Calculated properties

Compound, Space group, Case, Theory, Remark, Result, experimental value
Bi2Sb2S3Se3, Cm, -, HSE06@PBE, -, calculated largest Eg near the Fermi energy 0.693 eV; calculated energy separation between the highest filled and lowest empty states 0.693 eV, -
NaAsF6, R-3, "Li_Na center, substituted fraction x = 1/4", PBE, -, calculated largest Eg near the Fermi energy 5.057 eV; calculated energy separation between the highest filled and lowest empty states 5.057 eV, -
Mg2TiGeO6, R3, "In substituting for Ge, 1 in 4", PBE, -, calculated largest Eg near the Fermi energy 3.029 eV; calculated energy separation between the highest filled and lowest empty states 0.000 eV, -
inverse spinel MgGa2O4, Imma, "Ti_Ga center (6-fold site), substituted fraction x = 1/8", PBEsol, "doubtful: the moment doesn't fit the electron count, so bands are partly filled on this k-mesh", calculated largest Eg near the Fermi energy 2.751 eV; calculated energy separation between the highest filled and lowest empty states 0.000 eV, -
Sn3S2Se4, P3m1, "V_S⁰ center (site 1 of 2), simulation box of 36 atoms", BLYP+D3(BJ), -, calculated largest Eg near the Fermi energy 0.384 eV; calculated energy separation between the highest filled and lowest empty states 0.384 eV, -
Al2S3, Cc, -, r²SCAN+D3(BJ)-ATM, -, calculated largest Eg near the Fermi energy 3.485 eV; calculated energy separation between the highest filled and lowest empty states 3.485 eV, "Al2S3 (α, P61): band gap = 4.1 eV (300 K)"
YScInN3, Imm2, "Sn substituting for In, 1 in 9", r2SCAN, -, calculated largest Eg near the Fermi energy 1.637 eV; calculated energy separation between the highest filled and lowest empty states 0.000 eV, -
Mg3ZnO4, P-42m, "V_Zn⁰ center, -1% biaxial strain in the (001) plane, 32-atom supercell", HSE06, -, calculated largest Eg near the Fermi energy 3.048 eV; calculated energy separation between the highest filled and lowest empty states 0.208 eV; net spin magnetization integrated over the cell 2 μB; highest spin moment of any atom 0.385 μB, -